oxygen interstitial (O_i) in low-density amorphous InGaZnO4, density 5.24 g/cc (at a site where it rests at charge 0 as a peroxide ion, with O bonded to Ga at 1.93 Å, In at 2.14 Å, and O bonded to In at 2.24 Å, Zn at 2.31 Å, In at 2.31 Å, Fermi level at the conduction band minimum, against ½O2) was studied in hybrid DFT (HSE06) (remark: a learned potential made the glass; not checked against measurements, and a related check on crystals missed; a single hole may be bound too weakly; one site in one model), where its formation energy of the defect in the -1 charge state equals 0.53 eV. Within r²SCAN+rVV10 on rev-vdW-DF2 geometries, an ordered monolayer of the aminosilane C16H21NSi (O-H* + R-SiMe2(NMe2) → O-SiMe2R* + HNMe2, R = biphenyl-4-yl) on (0001)-oriented alpha-quartz SiO2 substrate with 9.7 geminal surface hydroxyls per nm² (1.95 molecules per nm², 2 per cell) (remark: not checked against measurements) is found to have a reaction energy per molecule relative to the uncoated surface and gas-phase molecules (negative = favorable) of -1.27 eV.